Calculated properties

According to r²SCAN with HSE06 band edges, a zirconium substitutional on dysprosium in ZnDy<sub>2</sub>S<sub>4</sub> (Pnma, No. 62) (site 4a at 0 0 0, in the growth that favours it most) has a formation energy with Fermi level at valence band top (charge +1) of -1.77 eV, a formation energy with Fermi level at valence band top (charge 0) of 0.63 eV, a formation energy with Fermi level at valence band top (charge -1) of 3.76 eV and a formation energy with Fermi level at valence band top (charge -2) of 7.44 eV.
According to r²SCAN+rVV10, the (0001) surface of BiSb3Te6 (R-3m) (ending in 4 Te over BiSb3) has an outer atoms move out from slab middle (Te) of 0.00 Å.
According to r²SCAN with HSE06 band edges, a nitrogen substitutional on sulfur in ZnCaOS (P6<sub>3</sub>mc, No. 186) (in the growth that favours it most) has a formation energy with Fermi level at valence band top (charge 0) of 2.61 eV and a formation energy with Fermi level at valence band top (charge -1) of 3.75 eV.
According to HSE, the (100) PbTl<sub>2</sub>GeS<sub>4</sub> surface (P2<sub>1</sub>/c, No. 14) (outermost layer Tl, subsurface S, from the bulk band edges) has an electron affinity of 2.90 eV.